Computed values

ωB97M-V//r2SCAN+rVV10 predicts that the reaction In* + 3 HCl(g) + CO(g) → In vacancy holding 3 H + InCl3(CO)(g) at a top In atom (originally bonded to 5 O) on bare bixbyite In₂O₃(111) surface (1.78 nm² surface cell) (remark: not checked against measurements; the last uptake includes an O atom's return to its site) has a ΔE_rxn per atom removed (overall reaction) of -1.67 eV. rev-vdW-DF2//r2SCAN+rVV10 gives the etch reaction NiF2(s) + 2 HCl(g) → NiCl2(g) + 2 HF(g) of NiF₂ bulk (P42/mnm) (remark: only r2SCAN+rVV10 has a lab check's verdict) a ΔE_rxn per atom removed (overall reaction) of 1.32 eV.